Computed values

Formula; Space group; System; Method; Remark; Result
monoclinic Ti(SO3)2; P2_1/c; -; r2SCAN+U; without LO-TO splitting; maximum zone-center phonon frequency (no LO-TO splitting) 1051 1/cm
monoclinic Bi4V2O11; Cm; n-type carriers; r2SCAN + spin-orbit coupling; -; "(PF/τ)_max (300 K) 3.4 ×10¹⁰ W/(m K² s); (PF/τ)_max (600 K) 9.2 ×10¹⁰ W/(m K² s); (PF/τ)_max (900 K) 14 ×10¹⁰ W/(m K² s)"
trigonal MgGeIrO6; P-31c; -; r2SCAN and HSE06; -; total (electronic + ionic) dielectric constant 18.2
tetragonal CuAuGa2S4; I-4; n-type carriers; r2SCAN + spin-orbit coupling; The undoped crystal's own electrons and holes change the coefficient by 10 μV/K or more up to 10¹⁸ per cm³ at 900 K, and the second set's often at heavier doping and lower temperature too. Those values hang on the gap, and on giving electrons and holes the same relaxation time. r2SCAN usually makes a gap too narrow. HSE06 gives these bands a gap of 1.59 eV; "300 K Seebeck coefficient when doped to 1e+18 carriers per cubic centimeter -242 μV K⁻¹; 300 K Seebeck coefficient when doped to 1e+19 carriers per cubic centimeter -89 μV K⁻¹; 300 K Seebeck coefficient when doped to 1e+20 carriers per cubic centimeter -26 μV K⁻¹"
TaBO4; I41/amd; at 600 K; DFT-r2SCAN; -; "lattice heat conductivity 19 W/m-K; phonon thermal conductivity of the isotopically pure crystal 19 W/m-K; κ_lat (grain size 100 nm) 11 W/m-K; thermal diffusivity due to phonons 4.7 mm²/s; isochoric heat capacity per unit volume 3.98 MJ/(m³ K); heat-capacity-weighted anharmonic phonon linewidth as a percentage of frequency 1.6"
tetragonal Sc2P3N7; P-42_1m; -; DFT-r2SCAN; -; total (electronic + ionic) dielectric constant 14.2
BaAu2GeSe4; I222; -; r2SCAN+rVV10 and r2SCAN; -; "frequency of the strongest IR mode 259 1/cm; integrated IR intensity (strongest peak) 228 km/mol; total IR intensity 876 km/mol; ω_LO,max 280 1/cm"
orthorhombic LaTe3; Cmcm; -; r2SCAN+rVV10; -; "NN Te–Te separation 3.12 Å; closest La–Te contact distance 3.25 Å"
trigonal Ca3P6O6N8; P-3; n-type carriers; HSE06 + spin-orbit coupling; -; "(PF/τ)_max (300 K) 4.5 ×10¹⁰ W/(m K² s); (PF/τ)_max (600 K) 11 ×10¹⁰ W/(m K² s); (PF/τ)_max (900 K) 16 ×10¹⁰ W/(m K² s)"
orthorhombic InPO4; Pnma; n-type carriers; r2SCAN + spin-orbit coupling; -; "300 K Seebeck coefficient when doped to 1e+18 carriers per cubic centimeter -380 μV K⁻¹; 300 K Seebeck coefficient when doped to 1e+19 carriers per cubic centimeter -191 μV K⁻¹; 300 K Seebeck coefficient when doped to 1e+20 carriers per cubic centimeter -58 μV K⁻¹"
rhombohedral Ba3W2O9; R-3m; -; DFT-r2SCAN; has imaginary modes; "most negative vibrational frequency of the lattice -72 1/cm; ω_max 882 1/cm; maximum longitudinal phonon frequency at the Gamma point 882 1/cm"
orthorhombic BeB2C2; Pmmn; at a temperature of 300 K; DFT-r2SCAN; -; "frequency below which phonons contribute 50% of κ_L 216 1/cm; frequency below which phonons contribute 90% of κ_L 398 1/cm"
hexagonal Mo9Se11; P6_3/m; -; DFT-r2SCAN; -; "√⟨u²⟩ per Cartesian component for Mo at 0 K 0.036 Å; √⟨u²⟩ per Cartesian component for Se at 0 K 0.043 Å"
hexagonal LiMg2RuH7; P6_3/mmc; n-type carriers; r2SCAN + spin-orbit coupling; -; "(PF/τ)_max (300 K) 12 ×10¹⁰ W/(m K² s); (PF/τ)_max (600 K) 33 ×10¹⁰ W/(m K² s); (PF/τ)_max (900 K) 56 ×10¹⁰ W/(m K² s)"
tetragonal CrZrSbO6; P4_2nm; at a temperature of 300 K; r2SCAN+U; -; "percentage ratio of third-order to harmonic forces under classical thermal sampling 13; percent 4-phonon contribution to τ⁻¹ of heat-carrying phonons 3; percentage contribution of tunneling to thermal conductivity 2"
RbLi(NH2)2; Pnma; -; r2SCAN+rVV10; -; volume per atom 10.2 Å3/atom
rhombohedral Zn3GaRhO6; R3m; n-type carriers; r2SCAN + spin-orbit coupling; The undoped crystal's own electrons and holes change the coefficient by 10 μV/K or more up to 10¹⁸ per cm³ at 900 K, and the second set's often at heavier doping and lower temperature too. Those values hang on the gap, and on giving electrons and holes the same relaxation time. r2SCAN usually makes a gap too narrow. HSE06 gives these bands a gap of 2.30 eV; "(PF/τ)_max (300 K) 2.4 ×10¹⁰ W/(m K² s); (PF/τ)_max (600 K) 6.2 ×10¹⁰ W/(m K² s); (PF/τ)_max (900 K) 10 ×10¹⁰ W/(m K² s)"
B1 ScN; -; -; HSE06 + spin-orbit coupling; -; "intrinsic conductivity normalised by the relaxation time τ at 600 K 0.0013 ×10¹⁸ per Ω m s; intrinsic conductivity normalised by the relaxation time τ at 900 K 0.047 ×10¹⁸ per Ω m s"
cubic BaSr3Te4; Pm-3m; -; r2SCAN+rVV10 and r2SCAN; -; "frequency of the strongest IR mode 110 1/cm; integrated IR intensity (strongest peak) 1066 km/mol; total IR intensity 1234 km/mol; ω_LO,max 160 1/cm"
monoclinic SbAsSe3; P2_1/m; n-type carriers; r2SCAN + spin-orbit coupling; The undoped crystal's own electrons and holes change the coefficient by 10 μV/K or more up to 10¹⁹ per cm³ at 600 K and up to 10²⁰ at 900 K, and the second set's often at heavier doping and lower temperature too. Those values hang on the gap, and on giving electrons and holes the same relaxation time. r2SCAN usually makes a gap too narrow. HSE06 gives these bands a gap of 0.54 eV; "(PF/τ)_max (300 K) 14 ×10¹⁰ W/(m K² s); (PF/τ)_max (600 K) 34 ×10¹⁰ W/(m K² s); (PF/τ)_max (900 K) 49 ×10¹⁰ W/(m K² s)"
monoclinic LaP7; P2_1/c; -; DFT-r2SCAN; -; "electronic part of the relative permittivity (ε_el) 12.5; vibrational part of the static dielectric constant 2.97; RI 3.53; birefringence Δn 0.194; reflectance R (hν < E_g) 0.312; electronic part of the polarisability (α_el) 31.3 Å³ per formula unit"
tetragonal Cu4CdZnSn2S8; P-42m; at a temperature of 300 K; DFT-r2SCAN; -; "lattice heat conductivity 6.8 W/m-K; phonon thermal conductivity of the isotopically pure crystal 6.9 W/m-K; κ_lat (grain size 100 nm) 2.9 W/m-K; thermal diffusivity due to phonons 3.7 mm²/s; isochoric heat capacity per unit volume 1.85 MJ/(m³ K); heat-capacity-weighted anharmonic phonon linewidth as a percentage of frequency 2.0"
monoclinic Ag2PdF5; C2/c; -; DFT-r2SCAN; -; "energy above the convex hull 0.0 meV atom⁻¹; cohesive energy 3.15 eV atom⁻¹; calculated density 6.05 g cm⁻³"
monoclinic YWN3; C2/c; at a temperature of 300 K; DFT-r2SCAN; -; "intragranular κ_lat along the a axis (grain size 100 nm) 4.1 W/m-K; lattice contribution to the thermal conductivity along b within one grain of size 100 nm 3.1 W/m-K; grain-interior phonon thermal conductivity parallel to c at 100 nm grain size 6.7 W/m-K"
BiMg2O2(PO4); Cmcm; -; DFT-r2SCAN; -; "electron–LO-phonon coupling constant α_e 4.84; binding energy of the electron polaron 225 meV; hole–LO-phonon Fröhlich coupling α_h 8.56; mean polar LO phonon energy 43 meV"
triclinic Ca3CoRhO6; P-1; -; r2SCAN+U; -; "vibrational free energy at 50 K 58 meV atom⁻¹; vibrational free energy at 100 K 56 meV atom⁻¹; vibrational free energy at 200 K 47 meV atom⁻¹; vibrational free energy at 298 K 29 meV atom⁻¹; vibrational free energy at 600 K -64 meV atom⁻¹; vibrational free energy at 1000 K -244 meV atom⁻¹"
Ga2SbAs; I-42d; -; r2SCAN and r2SCAN+rVV10; -; ω_LO,max 270 1/cm
triclinic NiRhBO5; P-1; -; r2SCAN+U; -; "mean Ni on-site force constant 210 N/m; mean Rh on-site force constant 566 N/m; mean B on-site force constant 352 N/m; mean O on-site force constant 277 N/m"
tetragonal CaLaON; P4/mmm; n-type carriers; HSE06 + spin-orbit coupling; -; "max. power factor/τ (Seebeck magnitude ≥ 100 μV/K, T = 300 K) 3.7 ×10¹⁰ W/(m K² s); max. power factor/τ (Seebeck magnitude ≥ 100 μV/K, T = 600 K) 12 ×10¹⁰ W/(m K² s); max. power factor/τ (Seebeck magnitude ≥ 100 μV/K, T = 900 K) 40 ×10¹⁰ W/(m K² s)"
monoclinic GeS; P2_1/m; -; HSE06 + spin-orbit coupling; -; "intrinsic electrical conductivity in the most conductive direction divided by the relaxation time at 300 K 0.00021 ×10¹⁸ per Ω m s; intrinsic electrical conductivity in the most conductive direction divided by the relaxation time at 600 K 0.054 ×10¹⁸ per Ω m s; intrinsic electrical conductivity in the most conductive direction divided by the relaxation time at 900 K 0.47 ×10¹⁸ per Ω m s; undoped σ/τ along the second-best conducting axis at 300 K 0.00019 ×10¹⁸ per Ω m s; undoped σ/τ along the second-best conducting axis at 600 K 0.047 ×10¹⁸ per Ω m s; undoped σ/τ along the second-best conducting axis at 900 K 0.37 ×10¹⁸ per Ω m s"
rhombohedral Na2Mn3Cl8; R-3m; -; r2SCAN+U; -; "ω_max 284 1/cm; maximum longitudinal phonon frequency at the Gamma point 281 1/cm; mean vibrational frequency 155 1/cm; θ_D (from mean phonon frequency) 297 K; maximum phonon gap 0 1/cm; zero-point vibrational energy (ZPVE) 28.8 meV atom⁻¹"
alpha-LiGaO2; -; -; DFT-r2SCAN; -; "√⟨u²⟩ per Cartesian component for Li at 298 K 0.119 Å; √⟨u²⟩ per Cartesian component for Ga at 298 K 0.061 Å; √⟨u²⟩ per Cartesian component for O at 298 K 0.068 Å"